orthorhombic Zr2HfSc (Pnma), (001) surface plane, 6.4-Å-thick slab / DFT-HSE06 (remark: doubtful: it includes the strain energy of another functional's geometry) / E_surf 1.84 J/m2
orthorhombic Pd3CoZr2Ge3 (Amm2) / DFT-HSE06 / cell volume per atom 15.9 Å³ per atom
monoclinic InCd2CuSe4 (Cm), (010) surface plane, 8.4-Å-thick slab / DFT-r2SCAN / EA 4.18 eV
monoclinic MnLiNaI2Br2 (C2) / r²SCAN+rVV10 / cell volume per atom 31.2 Å³ per atom